Simulation summary

At the r2SCAN+rVV10 level, Ba2PdGa [R3m] shows an optical dielectric constant (real part, 633 nm) of -8.1 and an imaginary part of the dielectric constant at a wavelength of 633 nm of 9.3.